Simulation summary

Task: estimate the PBEsol result for tetragonal BeZnS2 (P-4m2) ((001) plane strained biaxially by +1.5%).
Answer: lowest optical-branch frequency at the BZ center (negative for an imaginary mode) 146.1 cm-1

Q: What does MACE-MPA-0 (machine-learned potential) give for monoclinic Ca2WO5 (C2/m) (same cell size and shape as Sr2WO5)?
A: The highest zone-center phonon frequency of the computed cell is 841.6 cm-1.